Calculated properties

With DFT (PBEsol), we obtain for titanium dioxide (TiO2) in P42/nmc, no. 137 (at 7.5 GPa) an enthalpy relative to the P21/c phase of 95.16 meV atom⁻¹.